DFT results

| crystal | system | method | remark | preferred charge state in the p-type limit (Fermi level at the GaN VBM) [e] | q (E_F at GaN CBM) [e] |
|---|---|---|---|---|---|
| H interstitial defect near the SiO₂–GaN(1-100) interface | 0.1 Å into the amorphous SiO2 from interface 1, bonded to 1 N at charge +1, bonded to 1 N at charge -1 | HSE06 hybrid DFT | one site in one model; shallow levels aren't counted; the H stays a proton, with its electrons on the stack's own atoms; its depth differs with its charge | 1 | -1 |
| C_Ga near the Al₂O₃/GaN(0001) interface | 3.3 Å into the GaN from interface 1, the Ga face, (0001), of GaN against Al2O3 | HSE06 hybrid DFT | one site in one model; shallow levels aren't counted; includes a wider rearrangement of the stack | 4 | -1 |